DFT results

monoclinic yttrium oxytungstate, one tungsten and one yttrium atom with their lattice sites swapped, charge: 0; r2SCAN meta-GGA; ΔE for site exchange of a nearby atom pair: 2.60 eV
Sc2GeSe4 [Fd-3m, no. 227], substitutional As on the Ge site, optimal growth conditions for forming the defect; r2SCAN+rVV10 with HSE06 band edges (remark: further charges may be stable); defect formation energy ΔHD,q (q = +1, EF = EV): 0.47 eV; defect formation energy ΔHD,q (q = 0, EF = EV): 0.81 eV; defect formation energy ΔHD,q (q = -1, EF = EV): 1.05 eV
columbite titania, substitutional Al on the Ti site; r2SCAN with HSE06 band edges; unpaired electron count at charge +1: 0.00; unpaired electron count at charge 0: 1; unpaired electron count at charge -1: 0.00
SiO2 [C2/m], (010) surface, ending in O over 2 Si, from the bulk band edges; HSE06 hybrid DFT; ionization energy: 9.47 eV; vs measured: SiO2 (amorphous): ionisation energy 9.4 eV
Cu3VAsO8 [P-1, no. 2], statistically disordered mixed crystal; r2SCAN meta-GGA; mixing energy: 1.5 meV per atom; ΔH_mix/[x(1 − x)]: 0.038 eV per shared site; spin magnetisation per atom: 0.00 μ_B/atom; calculated density: 4.77 g cm⁻³; unit-cell volume increase over the Vegard value: 0.0 %
α-quartz-type boron arsenate, As interstitial; r2SCAN with HSE06 band edges (remark: further charges may be stable); PL band width W(300 K) for hole capture by the -1 state: 0.68 eV
Ti3Sn7O20 [Cmmm, no. 65], (110) slab, terminated by 5 O over TiSn4, from the bulk band edges; r2SCAN meta-GGA; E_vac − E_CBM: 5.80 eV
rock-salt HfC [Fm-3m]; r2SCAN meta-GGA; E_form: -1.09 eV/atom; vs measured: formation enthalpy -230.3 kJ/mol, or -1.193 eV/atom (B1, 298 K)
Y3Rh2Si3 [Cmcm, no. 63], (100) slab, terminated by Y3Rh2Si3 over Y3Rh2Si3; r2SCAN meta-GGA; change in distance of the outermost Y atoms from the slab midplane on relaxation: -0.06 Å; change in distance of the outermost Rh atoms from the slab midplane on relaxation: -0.17 Å
m-hafnium dioxide, In–Al defect pair (In_Hf–Al_Hf); HSE06 hybrid DFT (remark: shallow levels aren't counted); q_min (most negative stable charge): -2 e
GeSiSe3 [C2/m], Al on Si's site, in the growth that favours it most; r2SCAN+rVV10 with HSE06 band edges (remark: further charges may be stable); defect formation energy ΔHD,q (q = 0, EF = EV): 0.44 eV; defect formation energy ΔHD,q (q = -1, EF = EV): 0.58 eV
sodium iron double molybdate [C2/c, no. 15], (10-2) slab, terminated by O over O; r2SCAN+U; surface energy γ: 0.33 J m⁻²
C16 Zr2Ni [I4/mcm, no. 140], (101) slab, terminated by Zr over Ni; r2SCAN meta-GGA; change in distance of the outermost Zr atoms from the slab midplane on relaxation: -0.09 Å
wadeite (K2ZrSi3O9), substitutional N on the O site, 6h site at (0.48, 0.39, 0.25), under the most favorable growth conditions for the defect; r2SCAN with HSE06 band edges (remark: further charges may be stable); defect formation energy at mid-gap: 1.62 eV
Cs3AlP2 [P21/c, no. 14], (001) slab, terminated by Cs over Cs, P, Cs, P, Cs, Cs and Al, from the bulk band edges; r2SCAN+rVV10; ionization energy: 1.96 eV
LaPdTl [P-62m, no. 189], (10-10) slab, terminated by half a plane of LaPdTl over Tl; r2SCAN meta-GGA; surface energy γ: 1.01 J m⁻²